DFT results

We ran PET-OMat-S (machine-learned potential) on Cr2MoVN4 in #156 (ordered P3m1 structure with 9% unlike-atom pairs) and found that its total energy with respect to the P-6m2 configuration with 18% unlike-atom pairs is 13.00 meV per atom.